First-principles data

crystal  symmetry  functional  formation enthalpy [eV atom⁻¹]
hexagonal InZnLa  #194  DFT-r2SCAN  -0.5